DFT results

Formula, Space group, Functional, net spin moment [μ_B/atom]
HfNbO8Ru2, "C2/m, No. 12", DFT-PBE, 0.16